Simulation summary

a free-standing (101) film of 6 cation layers cut from tetragonal (P42/nmc) HfO2, indexed on a 3.6 × 3.6 × 5.2 Å cell, bare, doped with 1 Nb for Hf and 1 N for O per 45 Å² cell, dopants in the middle layers | one-shot HSE06 on r2SCAN+rVV10 orbitals and geometries (remark: not checked against measurements; the doped film is only metastable) | solution energy (taking up monoclinic NbON and giving off monoclinic HfO2): 0.570 eV per Nb